crystal & space group & case & method & remark & result \\
\hline
Sn3SiGe2N8 & Cm & - & SevenNet-l3i5+D3(BJ) (machine-learned potential) & - & longitudinal speed of sound in a polycrystal 7.160 km/s; transverse speed of sound in a polycrystal 3.938 km/s; elastic Debye temperature 579.5 K \\
HfAs & Cmcm & (001) surface, 10.9 Å film & r²SCAN+SOC & - & density of states within about 0.2 eV of the Fermi level 0.447 states/eV per atom \\
ZrBrCl & - & Se incorporated on the Cl sublattice in a sheet, Se doping level: 25% & hybrid DFT (HSE06) & doubtful & computed widest gap near the Fermi level 0.644 eV \\
In$_{2}$Ga$_{2}$PSb$_{3}$(11$\bar{2}$0) slab & P3m1 & t$_{film}$ = 10.8 Å & DFT (r2SCAN) & - & surface energy 0.42 J/m2 \\
RbCaBrI2 & P21/m & - & DFT-PBEsol & - & formation energy -1.85 eV/atom \\
Mg$_{2}$Ta$_{2}$O$_{7}$(010) slab & P$\bar{1}$ & t$_{film}$ = 10.3 Å & DFT (r2SCAN) & - & surface energy 1.00 J/m2 \\
Sr$_{3}$Pd$_{4}$Sn$_{7}$ & P$\bar{1}$ & neutral Sn-site vacancy (12-fold site), 28 atoms/cell & rMS-RPBEl & - & density of states within about 0.4 eV of the Fermi level 0.459 states/eV per atom \\
Y$_{4}$Ir$_{3}$Au & P4/mmm & - & DFT (LDA) & - & density of states within about 0.4 eV of the Fermi level 0.513 states/eV per atom \\
orthorhombic radium manganese nitride (RaMnN₃) & Cmcm, no. 63 & Mnᵢ×, 30-atom cell & DFT-PBEsol & - & largest shift of a host atom 0.590 Å \\
LiLa$_{2}$NbO$_{6}$ & P2$_{1}$/c & - & OFR2 & doubtful: it includes the strain energy of another functional's geometry & formation energy -3.19 eV/atom \\
Ba$_{3}$ScFe$_{2}$O$_{9}$ & P$\bar{3}$m1 & neutral Ba-site vacancy (site 2 of 2), 30 atoms/cell & DFT (r2SCAN) & - & density of states within about 0.4 eV of the Fermi level 0.214 states/eV per atom; net spin moment of the cell 12.08 μB; largest spin moment on one atom 2.495 μB \\
Hf$_{2}$Ti$_{2}$Cr$_{3}$N$_{7}$ & R3m & - & r²SCAN+rVV10 & doubtful: it includes the strain energy of another functional's geometry & formation energy -1.49 eV/atom \\